We ran r²SCAN on rhombohedral Ta2Fe3Co (R-3m) and found that its gain of a spin spiral over the lowest collinear order is 13.2 meV per magnetic atom, its twist of the spin spiral is 329 ° per nm, its period of the spin spiral is 11 Å and its angle from collinear of the spiral's nearest spins that turn is 66 °.
We ran r2SCAN+rVV10 on TaVSbTe6 (P-31c) and found that its density is 6.97 g/cm³, its energy above competing phases is 119 meV/atom, its cohesive energy is 3.70 eV/atom and its states at Fermi level is 0.32 per eV per atom.
When PdTe4 (R-3m) is calculated with r2SCAN+rVV10, the density is 7.63 g/cm³, the energy above competing phases is 86 meV/atom, the cohesive energy is 3.02 eV/atom and the states at Fermi level is 0.57 per eV per atom.
We ran r²SCAN on rhombohedral LiCa6NiGe2O12 (R32) and found that its volume is 11.5 Å³/atom.
When trigonal Cu2Ni2O5 (P3m1) is calculated with r2SCAN+U, the volume is 10.0 Å³/atom.
When tetragonal ScTi2VRu8Ge3As (P4/mmm) is calculated with r²SCAN, the volume is 13.9 Å³/atom.
When ScTaO3S (C2/m) is calculated with PET-MAD, harmonic, on a structure that the potential relaxed and DFT didn't, the lowest optical phonon at Γ (negative if imaginary) by a learned potential is 68 cm⁻¹, the highest phonon at Γ without the LO shift by a learned potential is 740 cm⁻¹, the lowest phonon among the waves that double the cell (negative if imaginary) by a learned potential is 41 cm⁻¹, the most imaginary phonon (negative, or 0 if there is none) by a learned potential is 0 cm⁻¹, the top of the phonon spectrum by a learned potential is 764 cm⁻¹ and the mean phonon frequency by a learned potential is 350 cm⁻¹.
When NbPTe3Se (P1) is calculated with r2SCAN+rVV10, the calculated band gap is 0.00 eV.
We ran vdW-DF-cx on monoclinic GeTeSe (P2_1/m) and found that its formation energy is -0.11 eV/atom.
We ran r²SCAN on tetragonal BaSrIn2Se5 (I4/mcm) and found that its magnetic moment is 0.00 μB/atom.
When LaMg2ScO5 (P21/c) is calculated with r²SCAN, the calculated least direct gap is 3.92 eV.
When RuIrTaSe6 (Cm) is calculated with r2SCAN+rVV10, the density is 8.84 g/cm³, the energy above competing phases is 204 meV/atom, the cohesive energy is 4.79 eV/atom and the states at Fermi level is 0.46 per eV per atom.
When monoclinic CsLiMgH4 (Pm) is calculated with r²SCAN, the volume is 15.2 Å³/atom.
We ran r²SCAN on tetragonal Fe3H (I-4m2) and found that its formation energy is 0.03 eV/atom.
When B2 HfNi (Pm-3m) is calculated with r²SCAN, the magnetic moment is 0.00 μB/atom.
We ran r2SCAN+rVV10 on tetragonal VTe4 (P4/mcc) and found that its magnetic moment is 0.00 μB/atom.